Computed values

PBE+D3(BJ) predicts that a neutral Ge-on-Si antisite defect in GeSiO4 [Cmmm, #65] (48-atom supercell, referenced to the pure elements) (remark: doubtful: it includes the strain energy of another functional's geometry) has a defect formation enthalpy ΔHf of 3.1 eV. PET-MAD-S 1.6 (machine-learned potential) predicts that GaAlNP [P3m1, #156] has a ΔHf of -0.5 eV atom⁻¹.